{"formula": "rhombohedral CrBO3 (chromium borate)", "sg": "R-3c", "xc": "r2SCAN+U", "rms displacement of Cr along c at 298 K [Å]": 0.054, "square root of the mean-square displacement (MSD) of Cr along an axis normal to c at 298 K [Å]": 0.050, "rms displacement of B along c at 298 K [Å]": 0.068, "square root of the mean-square displacement (MSD) of B along an axis normal to c at 298 K [Å]": 0.057, "rms displacement of O along c at 298 K [Å]": 0.073, "square root of the mean-square displacement (MSD) of O along an axis normal to c at 298 K [Å]": 0.059}
{"formula": "orthorhombic BaCu2SnSe4 (copper barium tin selenide)", "sg": "Ama2", "xc": "r2SCAN+rVV10", "u_rms(Ba) along a at 298 K [Å]": 0.110, "root-mean-square displacement of barium atoms along b at 298 K [Å]": 0.104, "rms displacement of Ba along c at 298 K [Å]": 0.126, "u_rms(Cu) along a at 298 K [Å]": 0.130, "root-mean-square displacement of copper atoms along b at 298 K [Å]": 0.142, "rms displacement of Cu along c at 298 K [Å]": 0.134}
{"formula": "β-Ti2Se", "xc": "r2SCAN", "u_rms(Ti) along a at 298 K [Å]": 0.070, "root-mean-square displacement of titanium atoms along b at 298 K [Å]": 0.071, "rms displacement of Ti along c at 298 K [Å]": 0.068, "u_rms(Se) along a at 298 K [Å]": 0.066, "root-mean-square displacement of selenium atoms along b at 298 K [Å]": 0.063, "rms displacement of Se along c at 298 K [Å]": 0.067}
{"formula": "Cu4NiSi2S7", "sg": "P1", "xc": "r2SCAN", "u_rms(Si) along a at 298 K [Å]": 0.082, "root-mean-square displacement of silicon atoms along b at 298 K [Å]": 0.082, "rms displacement of Si along c at 298 K [Å]": 0.081, "u_rms(S) along a at 298 K [Å]": 0.087, "root-mean-square displacement of sulfur atoms along b at 298 K [Å]": 0.087, "rms displacement of S along c at 298 K [Å]": 0.088}
{"formula": "monoclinic Ba2Cu2O3", "sg": "C2/m", "xc": "r2SCAN", "u_rms(O) along a at 298 K [Å]": 0.123, "root-mean-square displacement of oxygen atoms along b at 298 K [Å]": 0.162, "rms displacement of O along c at 298 K [Å]": 0.124}
{"formula": "hexagonal BaSnSi3O9", "sg": "P-6c2", "xc": "r2SCAN", "rms displacement of Ba along c at 298 K [Å]": 0.131, "square root of the mean-square displacement (MSD) of Ba along an axis normal to c at 298 K [Å]": 0.092, "rms displacement of Sn along c at 298 K [Å]": 0.060, "square root of the mean-square displacement (MSD) of Sn along an axis normal to c at 298 K [Å]": 0.067, "rms displacement of Si along c at 298 K [Å]": 0.069, "square root of the mean-square displacement (MSD) of Si along an axis normal to c at 298 K [Å]": 0.064}
{"formula": "hexagonal SrCuSb", "sg": "P63/mmc", "xc": "r2SCAN+rVV10", "rms displacement of Sr along c at 298 K [Å]": 0.096, "square root of the mean-square displacement (MSD) of Sr along an axis normal to c at 298 K [Å]": 0.098, "rms displacement of Cu along c at 298 K [Å]": 0.127, "square root of the mean-square displacement (MSD) of Cu along an axis normal to c at 298 K [Å]": 0.094, "rms displacement of Sb along c at 298 K [Å]": 0.104, "square root of the mean-square displacement (MSD) of Sb along an axis normal to c at 298 K [Å]": 0.079}
{"formula": "Ni2GaSbO6", "sg": "R3", "xc": "r2SCAN+U", "rms displacement of O along c at 298 K [Å]": 0.071, "square root of the mean-square displacement (MSD) of O along an axis normal to c at 298 K [Å]": 0.066}
{"formula": "monoclinic gadolinium oxyorthosilicate", "xc": "r2SCAN", "u_rms(O) along a at 298 K [Å]": 0.086, "root-mean-square displacement of oxygen atoms along b at 298 K [Å]": 0.090, "rms displacement of O along c at 298 K [Å]": 0.088}
{"formula": "RbNa2AuO2", "sg": "Pnnm", "xc": "r2SCAN", "u_rms(Au) along a at 298 K [Å]": 0.102, "root-mean-square displacement of gold atoms along b at 298 K [Å]": 0.125, "rms displacement of Au along c at 298 K [Å]": 0.101, "u_rms(O) along a at 298 K [Å]": 0.125, "root-mean-square displacement of oxygen atoms along b at 298 K [Å]": 0.142, "rms displacement of O along c at 298 K [Å]": 0.115}
{"formula": "rhombohedral SrPt(BO3)2", "sg": "R-3", "xc": "r2SCAN", "rms displacement of O along c at 298 K [Å]": 0.102, "square root of the mean-square displacement (MSD) of O along an axis normal to c at 298 K [Å]": 0.079}
{"formula": "Ag2GaAlTe4", "sg": "I-4", "xc": "r2SCAN+rVV10", "rms displacement of Ag along c at 298 K [Å]": 0.173, "square root of the mean-square displacement (MSD) of Ag along an axis normal to c at 298 K [Å]": 0.171, "rms displacement of Ga along c at 298 K [Å]": 0.120, "square root of the mean-square displacement (MSD) of Ga along an axis normal to c at 298 K [Å]": 0.123, "rms displacement of Al along c at 298 K [Å]": 0.118, "square root of the mean-square displacement (MSD) of Al along an axis normal to c at 298 K [Å]": 0.121}
{"formula": "tetragonal CoIn3", "sg": "P42/mnm", "xc": "r2SCAN", "rms displacement of Co along c at 298 K [Å]": 0.083, "square root of the mean-square displacement (MSD) of Co along an axis normal to c at 298 K [Å]": 0.076, "rms displacement of In along c at 298 K [Å]": 0.114, "square root of the mean-square displacement (MSD) of In along an axis normal to c at 298 K [Å]": 0.106}
{"formula": "tetragonal CaAlGeF", "sg": "P4/nmm", "xc": "r2SCAN", "rms displacement of F along c at 298 K [Å]": 0.112, "square root of the mean-square displacement (MSD) of F along an axis normal to c at 298 K [Å]": 0.100}
{"formula": "monoclinic K4Be3O5", "sg": "C2/c", "xc": "r2SCAN", "u_rms(O) along a at 298 K [Å]": 0.124, "root-mean-square displacement of oxygen atoms along b at 298 K [Å]": 0.090, "rms displacement of O along c at 298 K [Å]": 0.150}
{"formula": "Sr4HfZr3O12", "sg": "P-1", "xc": "r2SCAN", "u_rms(Sr) along a at 298 K [Å]": 0.083, "root-mean-square displacement of strontium atoms along b at 298 K [Å]": 0.089, "rms displacement of Sr along c at 298 K [Å]": 0.086, "u_rms(Hf) along a at 298 K [Å]": 0.056, "root-mean-square displacement of hafnium atoms along b at 298 K [Å]": 0.056, "rms displacement of Hf along c at 298 K [Å]": 0.057}
{"formula": "orthorhombic Cu2SnS3 (dicopper tin trisulfide)", "sg": "Cmc21", "xc": "r2SCAN", "u_rms(S) along a at 298 K [Å]": 0.099, "root-mean-square displacement of sulfur atoms along b at 298 K [Å]": 0.100, "rms displacement of S along c at 298 K [Å]": 0.098}
{"formula": "CaMnSi2O6", "sg": "C2/c", "xc": "r2SCAN+U", "u_rms(Si) along a at 298 K [Å]": 0.063, "root-mean-square displacement of silicon atoms along b at 298 K [Å]": 0.069, "rms displacement of Si along c at 298 K [Å]": 0.063, "u_rms(O) along a at 298 K [Å]": 0.083, "root-mean-square displacement of oxygen atoms along b at 298 K [Å]": 0.088, "rms displacement of O along c at 298 K [Å]": 0.082}
{"formula": "double perovskite Ca2ScNbO6", "xc": "r2SCAN", "u_rms(Nb) along a at 298 K [Å]": 0.058, "root-mean-square displacement of niobium atoms along b at 298 K [Å]": 0.056, "rms displacement of Nb along c at 298 K [Å]": 0.058, "u_rms(O) along a at 298 K [Å]": 0.080, "root-mean-square displacement of oxygen atoms along b at 298 K [Å]": 0.081, "rms displacement of O along c at 298 K [Å]": 0.083}
{"formula": "Ba2YScS5", "sg": "Cmc21", "xc": "r2SCAN+rVV10", "u_rms(Ba) along a at 298 K [Å]": 0.094, "root-mean-square displacement of barium atoms along b at 298 K [Å]": 0.092, "rms displacement of Ba along c at 298 K [Å]": 0.108, "u_rms(Y) along a at 298 K [Å]": 0.085, "root-mean-square displacement of yttrium atoms along b at 298 K [Å]": 0.082, "rms displacement of Y along c at 298 K [Å]": 0.092}
{"formula": "monticellite (calcium magnesium orthosilicate)", "xc": "r2SCAN", "u_rms(Si) along a at 298 K [Å]": 0.069, "root-mean-square displacement of silicon atoms along b at 298 K [Å]": 0.067, "rms displacement of Si along c at 298 K [Å]": 0.058, "u_rms(O) along a at 298 K [Å]": 0.082, "root-mean-square displacement of oxygen atoms along b at 298 K [Å]": 0.078, "rms displacement of O along c at 298 K [Å]": 0.074}
{"formula": "tetragonal AgBiOTe", "sg": "P4/nmm", "xc": "r2SCAN", "rms displacement of Te along c at 298 K [Å]": 0.099, "square root of the mean-square displacement (MSD) of Te along an axis normal to c at 298 K [Å]": 0.108}
{"formula": "Al4VO7", "sg": "Cmcm", "xc": "r2SCAN+U", "u_rms(Al) along a at 298 K [Å]": 0.066, "root-mean-square displacement of aluminum atoms along b at 298 K [Å]": 0.073, "rms displacement of Al along c at 298 K [Å]": 0.065, "u_rms(V) along a at 298 K [Å]": 0.072, "root-mean-square displacement of vanadium atoms along b at 298 K [Å]": 0.073, "rms displacement of V along c at 298 K [Å]": 0.069}
{"formula": "orthorhombic PbGaO(BO3)", "sg": "Pnma", "xc": "r2SCAN", "u_rms(Pb) along a at 298 K [Å]": 0.093, "root-mean-square displacement of lead atoms along b at 298 K [Å]": 0.093, "rms displacement of Pb along c at 298 K [Å]": 0.076, "u_rms(Ga) along a at 298 K [Å]": 0.089, "root-mean-square displacement of gallium atoms along b at 298 K [Å]": 0.062, "rms displacement of Ga along c at 298 K [Å]": 0.077}
{"formula": "reidite (ZrSiO4)", "sg": "I41/a", "xc": "r2SCAN", "rms displacement of Zr along c at 298 K [Å]": 0.051, "square root of the mean-square displacement (MSD) of Zr along an axis normal to c at 298 K [Å]": 0.053, "rms displacement of Si along c at 298 K [Å]": 0.058, "square root of the mean-square displacement (MSD) of Si along an axis normal to c at 298 K [Å]": 0.050, "rms displacement of O along c at 298 K [Å]": 0.067, "square root of the mean-square displacement (MSD) of O along an axis normal to c at 298 K [Å]": 0.064}
{"formula": "hexagonal Li3As (lithium arsenide)", "sg": "P63/mmc", "xc": "r2SCAN", "rms displacement of Li along c at 298 K [Å]": 0.157, "square root of the mean-square displacement (MSD) of Li along an axis normal to c at 298 K [Å]": 0.143, "rms displacement of As along c at 298 K [Å]": 0.097, "square root of the mean-square displacement (MSD) of As along an axis normal to c at 298 K [Å]": 0.090}
{"formula": "monoclinic Ca5CoO6", "sg": "C2/m", "xc": "r2SCAN+U", "u_rms(O) along a at 298 K [Å]": 0.081, "root-mean-square displacement of oxygen atoms along b at 298 K [Å]": 0.082, "rms displacement of O along c at 298 K [Å]": 0.082}
{"formula": "chalcocyanite (copper(II) sulfate)", "xc": "r2SCAN", "u_rms(O) along a at 298 K [Å]": 0.103, "root-mean-square displacement of oxygen atoms along b at 298 K [Å]": 0.097, "rms displacement of O along c at 298 K [Å]": 0.107}
{"formula": "trigonal BaGeTeO6", "sg": "P-31c", "xc": "r2SCAN", "rms displacement of O along c at 298 K [Å]": 0.093, "square root of the mean-square displacement (MSD) of O along an axis normal to c at 298 K [Å]": 0.085}
{"formula": "orthorhombic barium disilicide", "xc": "r2SCAN", "u_rms(Ba) along a at 298 K [Å]": 0.117, "root-mean-square displacement of barium atoms along b at 298 K [Å]": 0.111, "rms displacement of Ba along c at 298 K [Å]": 0.112, "u_rms(Si) along a at 298 K [Å]": 0.119, "root-mean-square displacement of silicon atoms along b at 298 K [Å]": 0.119, "rms displacement of Si along c at 298 K [Å]": 0.115}
{"formula": "monoclinic SrGeO3 (strontium germanate)", "sg": "C2/c", "xc": "r2SCAN", "u_rms(Sr) along a at 298 K [Å]": 0.113, "root-mean-square displacement of strontium atoms along b at 298 K [Å]": 0.096, "rms displacement of Sr along c at 298 K [Å]": 0.108, "u_rms(Ge) along a at 298 K [Å]": 0.074, "root-mean-square displacement of germanium atoms along b at 298 K [Å]": 0.094, "rms displacement of Ge along c at 298 K [Å]": 0.077}
{"formula": "hexagonal Ga5O7(OH)", "sg": "P63mc", "xc": "r2SCAN", "rms displacement of Ga along c at 298 K [Å]": 0.068, "square root of the mean-square displacement (MSD) of Ga along an axis normal to c at 298 K [Å]": 0.059, "rms displacement of O along c at 298 K [Å]": 0.074, "square root of the mean-square displacement (MSD) of O along an axis normal to c at 298 K [Å]": 0.069, "rms displacement of H along c at 298 K [Å]": 0.092, "square root of the mean-square displacement (MSD) of H along an axis normal to c at 298 K [Å]": 0.193}